LAK on r²SCAN geometries gives a Zn atom (neighbours O at 1.94, 1.99, 2.01 and 2.02 Å; nearest metal Zn at 2.92 Å; 2.48 Å from the defect) at interstitial H (charge 0; as H on metal; nearest metals Zn at 1.8 Å, Zn at 1.8 Å, Zn at 2.5 Å, Zn at 2.6 Å and Ga at 2.8 Å) in InGaZnO4 (amorphous, low density, 5.53 g/cm³) (remark: a learned potential made the glass; the structure isn't a minimum in HSE06; this form is never the stable one in HSE06) a net s spin on the atom (in its PAW sphere) of -0.002 electrons, a net p spin on the atom (in its PAW sphere) of -0.002 electrons and a net d spin on the atom (in its PAW sphere) of 0.004 electrons.